Simulation summary

Calculations on InAl₃N₄ (space group Cm, monoclinic) with DFT (r2SCAN) yield an isotropic average of the static dielectric tensor of 9.1, an average polar phonon energy of 98 meV and an average phonon energy of 59 meV.
Calculations on Ba5Ta4O15 (space group P-3m1) with DFT (r2SCAN) yield an isotropic average of the static dielectric tensor of 36.1, an average polar phonon energy of 62 meV and an average phonon energy of 39 meV. As measured, it has a static permittivity of 30 (ceramic, microwave frequency).